DFT results

HSE06 on r2SCAN geometries gives an In atom (with a share of the trapped electrons; neighbours O at 2.28 and 2.30 Å; nearest metal Zn at 3.41 Å; 3.56 Å from the defect) at interstitial H (charge -1; as a hydroxyl; nearest metals Ga at 2.3 Å, In at 2.6 Å, Zn at 3.0 Å, Ga at 3.1 Å and In at 3.1 Å) in amorphous InGaZnO₄ with a low mass density of 4.75 g cm⁻³ (remark: such values missed their lab check, which had only other elements; a learned potential made the glass; metals trap two of the electrons, and in HSE06 such forms are almost never as stable as charge +1) a quadrupole coupling C_Q of ¹¹⁵In of 302 MHz and a field-gradient asymmetry η of 0.27.
transition-state theory on PBE0-D3(BJ) gives the gas-phase reaction Ta(NtBu)(NEtMe)3 + H2 → Ta(NtBu)H(NEtMe)2 + HNEtMe (remark: not checked against measurements) a log10 of the rate per molecule in s⁻¹ under 100 Pa of the co-reactant (200 °C) of -6.7, a log10 of the rate per molecule in s⁻¹ under 100 Pa of the co-reactant (300 °C) of -4.9 and a log10 of the rate per molecule in s⁻¹ under 100 Pa of the co-reactant (400 °C) of -3.6.
LDA predicts that Sr-doped tetragonal (P42/nmc) HfO₂ with Sr on 6.25% of cation sites and compensating vacancies on 3.12% of O sites (σ = 0, single SQS configuration, Hf₃₀Sr₂O₆₂) (remark: not checked against measurements; the tetragonal cell is distorted, and is tetragonal only on average) has a mean optical permittivity of 5.05.
r2SCAN gives a Coᵢ center in diamond cubic silicon (Fd3̄m) (total magnetic moment 2 μB for q = +1 and 1 μB for q = 0) (remark: the spin is unsure; such values missed their lab check) an emission width at 0 K (electron capture at charge +1) of 0.08 eV and an emission width at 0 K (hole capture at charge 0) of 0.08 eV.
harmonic transition-state theory on optB88-vdW//rev-vdW-DF2 predicts that the reaction of adsorbed Al(N(CH₃)₂)3 with adsorbed ScBr₃ to give adsorbed Al(N(CH₃)₂)3Br and ScBr₂ on the Al/Sc-terminated (111) surface of Al₃Sc (remark: the same calculation in rev-vdW-DF2 missed its lab check on barriers) has a log10 of the forward rate constant in s⁻¹ (200 °C, per site at unit coverages) of -0.7, a log10 of the forward rate constant in s⁻¹ (300 °C, per site at unit coverages) of 1.5, a log10 of the forward rate constant in s⁻¹ (400 °C, per site at unit coverages) of 3.1 and a log10 of the backward rate constant in s⁻¹ (300 °C, per site at unit coverages) of 11.2.
r2SCAN gives an O atom (bonded to 1 In and 2 Ga; to 2 In and 1 Ga without the defect; 3.26 Å from the defect) at an O vacancy holding one H (charge +1; as H on metal; the missing O was bonded to 2 In and 1 Ga; nearest metals Ga at 1.6 Å, In at 2.1 Å, In at 2.9 Å, In at 3.1 Å and Ga at 3.2 Å) in amorphous In-Ga-Zn oxide (In:Ga:Zn = 4:2:3) (remark: not checked against measurements; a learned potential made the glass; without the cell's charged background, about 0.2 eV higher per unit of positive charge; with the core hole its sign may differ) an initial-state O 1s binding-energy shift (relative to its element's mean in the defect-free film) of 0.17 eV and an initial-state O 1s binding-energy shift (relative to the same atom without the defect) of -0.13 eV.
PBEsol ΔSCF on r2SCAN+rVV10 geometries predicts that a Ga atom (in CH3Ga; bonded to C, and to 2 O of the surface) of the adsorbed product of the step O-H* + O-GaMe2* → (O)2GaMe* + CH4 (earlier: GaMe3 binds at O-H and loses Me as CH4) on amorphous SiO₂ bearing 4.1 OH groups per square nanometer (adsorbed at an areal density of 0.69/nm²) (remark: not checked against measurements; one small patch, and a learned potential made the glass; the surface is metastable, as it has a lower form; the product may have lower forms) has a core-level Ga 2p3/2 binding-energy shift (relative to Ga bonded to 3 C in gaseous GaMe3) of 0.98 eV.
ωB97M-V/SMD//B3LYP-D4 predicts that the aqueous cleavage of the Si-Ge bond of Si(GeH3)2F-GeH3 (a cluster model of SiGe) by HF2⁻ (3 further explicit waters, etchant at 1 mol/L, associative path) (remark: this method missed its lab check; the change with temperature is unreliable; rough, as its top isn't a saddle; ωB97M-V's barriers for Ge and SiGe are far above those from measured etch rates) has a Gibbs energy barrier at 80 °C (largest rise from the reactants or any minimum reached first) of 65.1 kJ/mol and a log10 of the Eyring rate per bond in s⁻¹ (80 °C, 1 mol/L of etchant) of 3.2.